crystal  space group  system  theory  typical nearest-neighbour Ag–Ag separation [angstrom]  typical separation of Ag from its nearest Cu neighbour [angstrom]  typical nearest-neighbour Cu–Cu separation [angstrom]
Cu  Fm3̄m, No. 225  silver atoms randomly occupying copper lattice sites, 25.0 per 100 lattice sites  DFT-PBEsol  2.68  2.57  2.49